Calculated properties

crystal  symmetry  method  formation energy [eV/atom]
Li3AuI4  I4/mmm  PET-MAD-S 1.6 (machine-learned potential)  -1.10